Computed values

According to PW91, the (10-10) face of Ru (ruthenium) (9.3 Å slab) has a density of states within about 0.2 eV of the Fermi level of 1.240 states/eV per atom.
According to PBEsol, tetragonal PtCoAl(100) (I4mm) (5.5 Å slab) has a density of states within about 0.2 eV of the Fermi level of 0.892 states/eV per atom, a spin polarisation near the Fermi level of -56.65 % and a largest spin moment on one atom of 1.734 μB.
At the WC level, hexagonal AgIn(11-20) (P-6m2) (9.7 Å slab) shows a density of states within about 0.2 eV of the Fermi level of 0.376 states/eV per atom.
At the PBEsol level, a thin (001)-oriented layer of NiAs₂ (nickel diarsenide) (~9 Å thick, outermost Ni replaced by Pd) shows a density of states within about 0.2 eV of the Fermi level of 0.503 states/eV per atom.
At the PBEsol level, a (010) film of WMoSi4 (about 8 Å thick ({001} on the underlying tetragonal axes)) (remark: doubtful) shows a density of states within about 0.2 eV of the Fermi level of 0.496 states/eV per atom.
At the revPBE level, the (010) surface of PtGe2 (Pnnm) (6.2 Å film) shows a density of states within about 0.2 eV of the Fermi level of 0.494 states/eV per atom.
According to PBE, NiAs-type SnCu(11-20) (8.2 Å slab) has a density of states within about 0.2 eV of the Fermi level of 0.440 states/eV per atom.
At the vdW-DF-cx level, Y2Pd2Pb (P4/mbm) (remark: doubtful) shows a density of states within about 0.2 eV of the Fermi level of 0.556 states/eV per atom.
According to WC, Ru2Ir (P-3m1) has a density of states within about 0.2 eV of the Fermi level of 0.909 states/eV per atom and a mean Fermi velocity of 6.073 10⁵ m/s.
According to PBEsol, rhombohedral PdNi(10-10) (R-3m) (3.8 Å slab) has a density of states within about 0.2 eV of the Fermi level of 1.768 states/eV per atom, a spin polarisation near the Fermi level of -72.59 % and a largest spin moment on one atom of 0.951 μB.
According to r2SCAN, tetragonal HfNi₂Si₂(100) (I4/mmm) (3.7 Å slab) has a density of states within about 0.2 eV of the Fermi level of 0.520 states/eV per atom.
According to PBE, the (001) face of orthorhombic NiS₂ (nickel disulfide) (Pnma) (11.1 Å slab) has a density of states within about 0.2 eV of the Fermi level of 0.679 states/eV per atom.
According to PBEsol, cubic Heusler Mn₃Ga(110) (6.0 Å slab) (remark: not the ground state; doubtful) has a density of states within about 0.2 eV of the Fermi level of 1.080 states/eV per atom, a spin polarisation near the Fermi level of 8.73 % and a largest spin moment on one atom of 2.603 μB.
At the LDA level, a 2D sheet of trigonal HfSeTe (P3m1) (1L) shows a density of states within about 0.2 eV of the Fermi level of 0.239 states/eV per atom.
According to PBE, orthorhombic Ba₃Al₂Si₂(010) (Immm) (7.7 Å slab) has a density of states within about 0.2 eV of the Fermi level of 0.720 states/eV per atom.
According to r2SCAN, delta-tungsten mononitride(11-20) (P-6m2) (7.1 Å slab) has a density of states within about 0.2 eV of the Fermi level of 0.508 states/eV per atom.
According to LDA, a thin (11-20)-oriented layer of Sc₂Al (~7 Å thick, outermost Sc replaced by Zr) has a density of states within about 0.2 eV of the Fermi level of 1.506 states/eV per atom.
At the vdW-DF-C09 level, monoclinic AgCu(001) (C2/m) (8.6 Å slab) shows a density of states within about 0.2 eV of the Fermi level of 0.306 states/eV per atom.
At the r2SCAN level, orthorhombic Ca₂Cu(010) (Pnma) (6.2 Å slab) shows a density of states within about 0.2 eV of the Fermi level of 0.587 states/eV per atom.
According to r2SCAN, a thin (110)-oriented layer of PtNiZn₂ (~9 Å thick ({101} of the parent tetragonal lattice), outermost Ni replaced by Co) has a density of states within about 0.2 eV of the Fermi level of 0.320 states/eV per atom, a spin polarisation near the Fermi level of -9.02 % and a largest spin moment on one atom of 1.820 μB.
According to LDA, orthorhombic Mo₂Re(001) (Fmmm) (13.2 Å slab) has a density of states within about 0.2 eV of the Fermi level of 1.087 states/eV per atom.
At the WC level, a thin (100)-oriented layer of AgCuIn₄ (~10 Å thick, outermost In replaced by Al) shows a density of states within about 0.2 eV of the Fermi level of 0.303 states/eV per atom.
At the PBE level, the (001) surface of CrFeAs (P4/nmm) (11.7 Å film) (remark: doubtful) shows a density of states within about 0.2 eV of the Fermi level of 0.804 states/eV per atom, a spin polarisation near the Fermi level of 57.23 % and a largest spin moment on one atom of 2.428 μB.
At the r2SCAN level, the (010) surface of CoNiSi2 (Pmc21) (17.5 Å film) shows a density of states within about 0.2 eV of the Fermi level of 0.388 states/eV per atom.
At the LDA level, trigonal WMoN₂ (P-3m1) shows a density of states within about 0.2 eV of the Fermi level of 0.436 states/eV per atom and a mean Fermi velocity of 7.459 10⁵ m/s.
At the MS2 level, a 2D sheet of monoclinic Hf₃TaS₃Se₅ (Pm) (2-layer-thick film) shows a density of states within about 0.2 eV of the Fermi level of 0.282 states/eV per atom.
At the PBE+D3(BJ) level, the (001) face of S phase (MgCuAl₂) (7.1 Å slab) shows a density of states within about 0.2 eV of the Fermi level of 0.368 states/eV per atom.
According to r²SCAN+SOC, the (10-10) surface of ZrS (P63/mmc) (5.8 Å film) (remark: doubtful) has a density of states within about 0.2 eV of the Fermi level of 0.350 states/eV per atom.
According to PBEsol, rhombohedral HfZrC₂(10-10) (R-3m) (4.7 Å slab) has a density of states within about 0.2 eV of the Fermi level of 0.828 states/eV per atom.
According to PBE, orthorhombic Si₃C₂Ge (Imm2) has a density of states within about 0.2 eV of the Fermi level of 0.134 states/eV per atom.
At the PBE level, D023 zirconium trialuminide(100) (8.0 Å slab) shows a density of states within about 0.2 eV of the Fermi level of 0.521 states/eV per atom.
According to PBE, the (110) surface of VFeCoSi (F-43m) (8.0 Å film) (remark: doubtful) has a density of states within about 0.2 eV of the Fermi level of 0.775 states/eV per atom, a spin polarisation near the Fermi level of 41.20 % and a largest spin moment on one atom of 0.839 μB.